Calculated properties

nitrided SiO2 layer on the basal faces of 4H-SiC, Si atom (bonded to 2 O at 1.65 to 1.69 Å, 1 N at 1.76 Å and 1 C at 1.90 Å; 1.9 Å from the defect's centre; 2.1 Å into the amorphous SiO2 from the interface at the Si face (0001) of 4H-SiC) at an O vacancy (charge +1; spin moment 1 μB; 2.0 Å into the amorphous SiO2 from the interface at the Si face (0001) of 4H-SiC) in a stack; PBEsol ΔSCF on HSE06 geometries (remark: atoms' shifts narrowly missed their lab check; one small model of the interface; atoms move off their sites; the carrier is trapped on other atoms nearby; the frozen core made Si's shifts 12% too large in test molecules); ΔEB^initial(Si 2p) vs. the same atom without the defect: -0.01 eV; core-hole screening contribution to the Si 2p shift with respect to the same atom in the absence of the defect: -0.42 eV
glassy GeSe2, one He atom, TS geometry at one supercell's bottleneck, centred 2.46 Å from the nearest atom of the empty host, with a closest He–Se contact of 2.82 Å; r²SCAN+rVV10 (remark: a learned potential made the glass); guest harm. vib. freq. (highest, glass fixed): 350 cm⁻¹; 2nd highest harmonic frequency of the guest (host atoms fixed): 190 cm⁻¹
β-Si3N4(0001) with 6.0 NH2 and 6.0 NH per nm², gain peak (mostly the Mo-N stretch of N bonded to Mo and Si) in the infrared difference spectrum (after less before, reacting groups only, field normal to the surface, 20 cm-1 line width) of the step N-H* + MoCl5 → N-MoCl4* + HCl, 1.5 nm² cell; r²SCAN+rVV10 (remark: not checked against measurements; other bonds also changed, which the equation doesn't show; the product may have lower forms); increase in infrared intensity per cell (equivalent single line of the same height): 160 km/mol
α-cristobalite SiO2(101) with 4.9 single silanols per nm², reaction O-TaCl4* + AlHMe2 → O-TaHCl3* + AlMe2Cl (ligand swap with a co-reactant; following O-H* + TaCl5 → O-TaCl4* + HCl; the grafted Ta is bonded to one O and one OH of the surface), 1.63 nm² cell; transition-state theory on HSE06-D3(BJ)//r²SCAN+rVV10 (remark: not checked against measurements; the products lie above the transition state; the saddle may be that of another motion; this method's largest rise lies between other states); log10 of the rate constant in s⁻¹ from the adsorbed state at 100 °C: 6.3; log10 of the rate constant in s⁻¹ from the adsorbed state at 200 °C: 7.7; log10 of the rate constant in s⁻¹ from the adsorbed state at 300 °C: 8.6; log10 of the rate constant in s⁻¹ from the adsorbed state at 400 °C: 9.2
gas-phase proton-transfer reaction TiH3Cl + H2 → TiH4 + HCl; collision-limit rate theory on ωB97M-V//ωB97X-D3(BJ) (remark: this method missed its lab check on rates; no saddle was found, and the real rate may be far lower); log10 of an upper limit on the reaction probability per collision at 100 °C in the high-pressure limit: -27.7; log10 of an upper limit on the reaction probability per collision at 200 °C in the high-pressure limit: -21.9; log10 of an upper limit on the reaction probability per collision at 300 °C in the high-pressure limit: -18.1; log10 of an upper limit on the reaction probability per collision at 400 °C in the high-pressure limit: -15.5
F-doped silicon oxide (SiOF) with 7 at.% F (amorphous Si36F8O68 model), reaction Si-O + H2S → Si-SH + H-O of one molecule with one Si-O bond, one site chosen for a low TS energy: bond length 1.62 Å, Si under attack bound to 1 F and 3 O, departing O bound to 2 Si, ∠Si–O–Si = 122°; PBE0-D3(BJ) on r²SCAN+rVV10 geometries (remark: the glass is a bond-switching model); theoretical band gap at Γ of the host cell before the molecule is added: 8.41 eV; theoretical band gap Eg of the simulation cell (Γ point, pre-reactive complex): 6.07 eV; theoretical zone-center band gap of the transition-state supercell: 7.06 eV; theoretical zone-center band gap of the reacted supercell: 6.58 eV
rearranged form of bare monoclinic HfO2(001), then modified (O replaced by 2 F: 0.9 per nm²), recoil ejection of Hf from the surface, kick along the outward normal to the Hf atom, which has 5 Hf-O and 1 Hf-F bonds to the surface and lies 1.20 Å below the highest atom, 1.06 nm² cell at 0 K; RPBE on r²SCAN geometries (remark: not checked against measurements); rigid dissociation energy for loss of neutral Hf (no atoms relaxed): 22.57 eV
reaction HfCp(NH)* → Hf(Cp)* + NH* on Hf/N-terminated HfN(100); optB88-vdW//rev-vdW-DF2 (remark: this method puts whole depositions too far uphill); ΔrE for separately adsorbed species: 2.00 eV